Calculated properties

Within r²SCAN, the yttrium silver manganese sulfide Y3Ag4MnS8 in C2/m is found to have a site moments (Mn) of 3.83 μB. Na3NpGe2Te6 in C2/m was studied in r2SCAN+rVV10, where its site moments (Np) equals 3.24 μB. the sodium cerium neptunium telluride Na3CeNp2Te6 in C2/m was studied in r2SCAN+rVV10, where its site moments (Ce) equals 1.04 μB and its site moments (Np) equals 3.85 μB. Within r²SCAN, AcCmV2O8 in I-4m2 is found to have a site moments (Cm) of 6.52 μB. the La-Rh compound La4Rh in I41/amd was studied in r²SCAN, where its site moments (La) equals 0.05 μB. the europium mercury oxide Eu3HgO in Pm-3m was studied in r2SCAN+rVV10, where its site moments (Eu) equals 6.72 μB, its site moments (Hg) equals 0.23 μB and its site moments (O) equals -0.09 μB. C45H27EuO6 in P1 was studied in r2SCAN+rVV10, where its site moments (Eu) equals 6.18 μB. the sodium cerium gold phosphide NaCeAu2P2 in P-3m1 was studied in r²SCAN, where its site moments (Ce) equals 1.00 μB. the bismuth nickel selenide BiNiSe in Pmn21 was studied in r²SCAN, where its site moments (Ni) equals 0.36 μB and its site moments (Se) equals 0.05 μB. the Fe-Pt-Zn compound FePt4Zn3 in Pmma was studied in r²SCAN, where its site moments (Fe) equals 3.40 μB. Within r2SCAN+U, the cobalt chromium ruthenium oxide CoCrRuO6 in P42nm is found to have a site moments (Co) of 0.03 μB, a site moments (Cr) of 1.94 μB and a site moments (Ru) of 0.48 μB. Tl4PaNp3O12 in R-3 was studied in r2SCAN+U, where its site moments (Np) equals 1.76 μB.